Simulation summary

We ran vdW-DF2 on Rb5LiO6 (Imm2) (remark: doubtful: the cell and its end members may not have kept one structure) and found that its energy of mixing from RbO and LiO in the Immm structure is 25.52 meV/atom.